Formula & System & Method & Remark & Result \\
\hline
Ru(0001) (clean surface) & reaction C8H17S* → C8H16 + SH* at a full inhibitor layer of 1-octanethiol (bound by OctSH → C8H17S* + ½ H2; 5.7 per nm²), simulation cell cross-section 1.57 nm² & RPBE//r2SCAN+rVV10 & r2SCAN+rVV10 missed its lab check on layers' densities and losses & activation energy barrier 1.76 eV; energy of reaction to the adsorbed products 1.17 eV; energy of reaction to the separated products -0.14 eV; gaseous product desorption energy -1.32 eV \\
bare (100) face of TiN & reaction [C11H19O2]* + Mo(CO)6 → [C11H19O2]Mo(CO)5* + CO at a full inhibitor layer of 2,2,6,6-tetramethyl-3,5-heptanedione (enol) (bound by Hthd → C11H19O2* + ½ H2; 1.7 per nm²), simulation cell cross-section 1.78 nm² & r2SCAN+rVV10 & not checked against measurements; from a constrained structure, not a true saddle; its electronic state is in doubt & activation barrier from the adsorbed state 2.19 eV \\
aminated monoclinic HfO$_{2}$(001) with 3.8 × 10¹⁴ cm⁻² bridging NH$_{2}$ and 3.8 × 10¹⁴ cm⁻² bridging OH & reaction N-H* + RuO4 → N-RuO3(OH)* (with one of the surface's N pulled off it and onto the Ru in the product's settled form), simulation cell cross-section 1.06 nm² & optB88-vdW//r2SCAN+rVV10 & r2SCAN+rVV10 missed its lab check on barriers; includes a rearrangement of the surface; the slab has a lower form & activation barrier from the adsorbed state 1.60 eV \\
Cu(100) (clean surface) & reaction Ru(EtCp)2 → C14H17Ru* + H* (by C-H scission; Ru(EtCp)2 = bis(ethylcyclopentadienyl)ruthenium) at a full inhibitor layer of butanethiol (bound by BuSH → C4H9S* + ½ H2; 5.9 per nm²), simulation cell cross-section 1.01 nm² & r2SCAN+rVV10 & not checked against measurements; a surface atom is drawn up, over an unknown barrier; crowded by its periodic images; from a constrained structure, not a true saddle; its electronic state is in doubt & activation barrier from the adsorbed state 4.79 eV \\
β-Si$_{3}$N$_{4}$(0001) surface terminated with 6.0 Si-H and 6.0 NH groups per nm² & reaction MoF6 → MoF5* + F* (opening one of the surface's Si-N bonds), simulation cell cross-section 1.50 nm² & r2SCAN+rVV10 & this method missed its lab check on barriers; includes a rearrangement of the surface; the adsorbed molecule has a nearly broken bond; the path was followed in a higher electronic state & activation barrier from the adsorbed state 3.26 eV \\
amorphous SiO2 with 4.1 OH per nm², carrying the product of O-H* + CoCp2 → O-Co(C5H5)* + CpH & reaction Co(C5H5)* + H2 → CoH(C5H5)* + H* (with that H on an atom that held the fragment), 1.45 nm² cell & HSE06-D3(BJ)//r2SCAN+rVV10 & not checked against measurements; a spin crossing wasn't calculated; an unconfirmed saddle; one patch of a glass that a learned potential made; the precursor's own reaction is doubtful; the slab has a lower form & activation barrier from the adsorbed state 0.95 eV; ΔE$_{TS}$ (vs. separated reactants) 0.95 eV \\
Mo native oxide, modeled as a-MoO$_{3}$ with 4.1 OH/nm² & reaction Ru(tmm)(CO)3 → Ru(tmm)(CO)2* + CO (Ru(tmm)(CO)3 = tricarbonyl(trimethylenemethane)ruthenium), simulation cell cross-section 1.46 nm² & rev-vdW-DF2//r2SCAN+rVV10 & r2SCAN+rVV10 missed its lab check on barriers; an approximate top, which may be no true saddle; its electronic state is in doubt; one patch of a glass that a learned potential made & activation barrier from the adsorbed state 1.52 eV; ΔE$_{TS}$ (vs. separated reactants) 0.86 eV \\
amorphous WO3 with 4.1 OH per nm² (a model of tungsten's native oxide) & reaction Ru(chd)(CO)3 → C9H7O3Ru* + H* (by C-H scission; Ru(chd)(CO)3 = tricarbonyl(1,3-cyclohexadiene)ruthenium), 1.46 nm² cell & r2SCAN+rVV10 & this method missed its lab check on barriers; a higher saddle may lie on the way; an unconfirmed saddle; one patch of a glass that a learned potential made & activation barrier from the adsorbed state 2.07 eV; ΔE$_{TS}$ (vs. separated reactants) 1.27 eV \\
Pt(111) (clean surface) & reaction C4H7O* + H2O → butanal + OH* at a full inhibitor layer of butanal (bound by butanal → C4H7O* + ½ H2; 5.4 per nm²), simulation cell cross-section 1.67 nm² & RPBE//r2SCAN+rVV10 & r2SCAN+rVV10 missed its lab check on layers' densities and losses & activation barrier from the adsorbed state 2.13 eV; ΔE$_{TS}$ (vs. separated reactants) 2.67 eV; ΔE$_{rxn}$ (separated reactants → adsorbed products) 1.81 eV \\